- Ba2PdZn (space group R3m): r2SCAN+rVV10 bulk modulus B_0 20 GPa
- InHf3N2 (space group P6_3/mmc): r2SCAN perceptual lightness L* 82, CIELAB a* (+ red, − green) -1, CIELAB b* (+ yellow, − blue) 9, metric chroma C*_ab 9
- TiV2Al3 (space group Cmmm): r2SCAN net magnetic moment μ 0.0 μB/atom
- Pd2MnSi (space group Cmcm): r2SCAN average QTAIM atomic volume of Pd 17.6 Å3, average QTAIM atomic volume of Mn 11.7 Å3, average QTAIM atomic volume of Si 11.7 Å3
- Rb2Nd2HfS6 (space group C2/m): HSE06 (remark: 4f levels left out) computed smallest valence-to-conduction band separation at the same k-point 3.15 eV, computed energy gap including spin-orbit interaction 2.91 eV, computed SOC-corrected minimum direct gap 3.14 eV
- B20 MnSi: r2SCAN (remark: metallic, and in good metals electrons carry most of the heat) ratio of bulk modulus to shear modulus 1.78, longitudinal sound velocity 7.54 km/s, sound velocity v_T (shear mode) 4.27 km/s, Debye-averaged speed of sound 4.75 km/s, θ_D 620 K, lower limit of lattice thermal conductivity 1.7 W/m·K [experiment: Debye temperature 534 K (B20, polycrystal, calorimetric, zero field, 2-18 K fit including magnetic spin-wave term, relaxation calorimetry)]
- CsH3As4O12 (space group P1): r2SCAN EFG tensor eigenvalue V_zz for Cs -2.83 ×10²¹ V/m², Cs-site field-gradient asymmetry parameter 0.66, abs(C_Q) for Cs 0.235 MHz, highest zero-field quadrupole resonance frequency of the Cs nuclei 0.048 MHz
- Sc4Zr5 (space group I4/mmm): r2SCAN plasma energy 2.96 eV, root-mean-square Fermi velocity 2.44 ×10⁵ m/s, ρλ 14.9 ×10⁻¹⁶ Ω m², ħω_p,min 2.89 eV, ħω_p (max) 2.99 eV, ρλ along the most favorable axis 14.2 ×10⁻¹⁶ Ω m²
- SrVO3Cl (space group Pnma): r2SCAN V 3d electron count per atom (filled states) 2.9, centre of gravity of the occupied V 3d states with respect to the top of the valence band -3.67 eV, O 2p electron count per atom (filled states) 4.8, centre of gravity of the occupied O 2p states with respect to the top of the valence band -2.57 eV, Cl 3p electron count per atom (filled states) 5.7, centre of gravity of the occupied Cl 3p states with respect to the top of the valence band -0.83 eV
- SrCoN (space group Pnma): r2SCAN transport spin polarisation -12 %
- Ba4RhAsI2 (space group P2/m): r2SCAN+rVV10 computed smallest valence-to-conduction band separation at the same k-point 1.35 eV, computed energy gap including spin-orbit interaction 1.09 eV
- Y2FeCo3 (space group P6_3/mmc): r2SCAN plasma energy 3.16 eV, root-mean-square Fermi velocity 2.70 ×10⁵ m/s, ρλ 16.4 ×10⁻¹⁶ Ω m², ħω_p,min 2.97 eV, ħω_p (max) 3.52 eV, ρλ along the most favorable axis 14.2 ×10⁻¹⁶ Ω m²
- C16H30CrO4P2 (space group P-1): r2SCAN+rVV10 shifted to the HSE06 gap static refractive index n(0) 1.78, ε_∞ 3.16, n(589 nm) 1.83, static electronic birefringence 0.140, birefringence Δn at 589 nm 0.173, V-number 21
- K3CuP2S7 (space group P2_1/c): r2SCAN+rVV10 conduction-band effective mass along b 1.4 m₀, effective electron mass at 11° to the c direction 1.4 m₀, electron mass in a direction 11° away from the perpendicular to the b–c plane 5.4 m₀
- Sc2Nb3Si4 (space group P2_1/c): r2SCAN resistivity–mean free path product along the worst axis 30.9 ×10⁻¹⁶ Ω m²
- ordered ScGa0.5Al0.5 (space group P4/mmm): r2SCAN elastic shear modulus 41.7 GPa, Young's modulus 107 GPa, Poisson's ratio (μ) 0.28, ρ 4.10 g/cm³, bulk modulus 82.0 GPa, Ranganathan–Ostoja-Starzewski anisotropy index 5.9
- SrNi2Sb2 (space group P4/nmm): r2SCAN DOS at the Fermi level 0.60 per eV per atom
- Ru2NbGe (space group I4/mmm): r2SCAN real permittivity ε′ at 633 nm 24, ε_2 at 633 nm 25
- Al4SnS7 (space group Pc): r2SCAN shifted to the HSE06 gap refractive index n along [010] at λ = 589 nm 2.31, index of refraction at 589 nm along a principal axis tilted 6° from a 2.34, RI at 589 nm (close to the ab-plane normal) 2.40
- YbCO3 (space group Pmmn): r2SCAN electron DOS mass m_de 6.4 m₀, effective density of states in the conduction band at 300 K 4e+20 cm^-3, CB1–CB2 separation 0.00 eV, VB1–VB2 splitting 0.00 eV
- OsBr5 (space group P-1): r2SCAN+rVV10 V/N 28 Å^3/atom
- MgIn2VF6 (space group Fm-3m): r2SCAN+U onset of opposite-spin states below the top of the valence band 1.36 eV, E_CBM(opposite spin) − E_CBM 0.11 eV
- FrGdZnPo3 (space group Cmcm): r2SCAN+rVV10 net magnetic moment μ 0.0 μB/atom
- HfFe6Ge6 (space group P6/mmm): r2SCAN PDOS(E_F) of hafnium 5d orbitals per eV per atom of Hf 0.59, PDOS(E_F) of iron 3d orbitals per eV per atom of Fe 0.26, PDOS(E_F) of germanium 4s orbitals per eV per atom of Ge 0.014, PDOS(E_F) of germanium 4p orbitals per eV per atom of Ge 0.095
- RuZn8 (space group I4/mmm): r2SCAN EFG tensor eigenvalue V_zz for Ru 6.01 ×10²¹ V/m², Ru-site field-gradient asymmetry parameter 0.00, abs(C_Q) for Ru 66.9 MHz, highest zero-field quadrupole resonance frequency of the Ru nuclei 20.1 MHz
- HfZrBiSb (space group P-3m1), 121Sb Mössbauer parameters: r2SCAN+rVV10 mean IS (vs. InSb) 1.95 mm/s
- RbTl2CuCl5 (space group I4/mcm): r2SCAN+rVV10 μ_Tl 0.05 Bohr magnetons, μ_Cu 0.45 Bohr magnetons
- C24H42As2Br2Pd (space group P-1): r2SCAN+rVV10 m_h* (18° from b) 6.3 m₀, effective mass of holes at 18° to the ab-plane normal 12 m₀
- Y2AuSn2 (space group C2/m): r2SCAN density of states at the Fermi energy including spin-orbit interaction 0.64 per eV per atom
- BaHfSeS2 (space group P4/mmm): r2SCAN+rVV10 mean net atomic charge of Ba from Bader analysis 1.56 e, mean net atomic charge of Hf from Bader analysis 2.21 e, mean net atomic charge of Se from Bader analysis -1.23 e, mean net atomic charge of S from Bader analysis -1.27 e
- C12H15NO4S (space group P-1): r2SCAN+rVV10 E_hull 215 meV atom⁻¹, atomization energy per atom 4.72 eV atom⁻¹, ρ 1.40 g/cm³
- MgIrCu (space group Imma): r2SCAN net magnetic moment μ 0.1 μB/atom